1. Mg2CdSnZn4O8 (P1, #1): DFT-PBE (remark: doubtful: it includes the strain energy of another functional's geometry) energy of mixing from MgCdZn2O4 and MgSnZn2O4 in the P1 structure -12.98 meV/atom